First-principles data

Task: estimate the G0W0@ωB97X-D3(BJ)//ωB97X-D3(BJ) result for gaseous Ru(allyl)(CO)3 (name: (allyl)tricarbonylruthenium) (remark: not checked against measurements).
Answer: binding energy of occupied level 1 (counted from the highest, with levels of like energy grouped) 7.3 eV, binding energy of occupied level 2 (counted from the highest, with levels of like energy grouped) 9.0 eV, binding energy of occupied level 3 (counted from the highest, with levels of like energy grouped) 9.2 eV, binding energy of occupied level 4 (counted from the highest, with levels of like energy grouped) 9.3 eV, binding energy of occupied level 5 (counted from the highest, with levels of like energy grouped) 9.3 eV and binding energy of occupied level 6 (counted from the highest, with levels of like energy grouped) 9.6 eV

Q: What does G0W0@ωB97X-D3(BJ)//ωB97X-D3(BJ) give for gaseous MoOCl(NEt2) (name: chloro(diethylamido)oxomolybdenum) (remark: not checked against measurements; a ground state's spin is unsure)?
A: The binding energy of occupied level 1 (counted from the highest, with levels of like energy grouped) is 8.0 eV, the binding energy of occupied level 2 (counted from the highest, with levels of like energy grouped) is 8.5 eV, the binding energy of occupied level 3 (counted from the highest, with levels of like energy grouped) is 9.1 eV, the binding energy of occupied level 4 (counted from the highest, with levels of like energy grouped) is 9.7 eV, the binding energy of occupied level 5 (counted from the highest, with levels of like energy grouped) is 11.1 eV and the binding energy of occupied level 6 (counted from the highest, with levels of like energy grouped) is 11.2 eV.

Q: What does G0W0@ωB97X-D3(BJ)//ωB97X-D3(BJ) give for gaseous Mo(OMe) (name: methoxomolybdenum) (remark: not checked against measurements)?
A: The binding energy of occupied level 1 (counted from the highest, with levels of like energy grouped) is 7.5 eV, the binding energy of occupied level 2 (counted from the highest, with levels of like energy grouped) is 7.5 eV, the binding energy of occupied level 3 (counted from the highest, with levels of like energy grouped) is 8.1 eV, the binding energy of occupied level 4 (counted from the highest, with levels of like energy grouped) is 8.6 eV, the binding energy of occupied level 5 (counted from the highest, with levels of like energy grouped) is 10.0 eV and the binding energy of occupied level 6 (counted from the highest, with levels of like energy grouped) is 10.3 eV.

Q: What does G0W0@ωB97X-D3(BJ)//ωB97X-D3(BJ) give for gaseous LaCl2(SMe) (name: dichloro(methanethiolato)lanthanum) (remark: not checked against measurements)?
A: The binding energy of occupied level 1 (counted from the highest, with levels of like energy grouped) is 9.3 eV, the binding energy of occupied level 2 (counted from the highest, with levels of like energy grouped) is 9.6 eV, the binding energy of occupied level 3 (counted from the highest, with levels of like energy grouped) is 11.3 eV, the binding energy of occupied level 4 (counted from the highest, with levels of like energy grouped) is 11.5 eV, the binding energy of occupied level 5 (counted from the highest, with levels of like energy grouped) is 11.7 eV and the binding energy of occupied level 6 (counted from the highest, with levels of like energy grouped) is 12.0 eV.